First-principles data

Compound & Space group & Case & Method & Remark & Isotropic ²⁹Si hyperfine coupling a [MHz] & Axial ²⁹Si hyperfine coupling b (A∥ = a + 2b) [MHz] \\
\hline
4H-CSi & P6$_{3}$mc & vanadium substitutional on silicon next to an arsenic substitutional on silicon, 4H polytype, charge 0, spin 1, on the hexagonal site of Si and the quasi-cubic site of Si, about Cs symmetry, nucleus: Si with 4 C at 1.85 to 1.91 Å, 3.01 Å from the atom with the most spin & hybrid DFT (HSE06) & the isotropic part lacks core polarization & -18.0 & -1.00 \\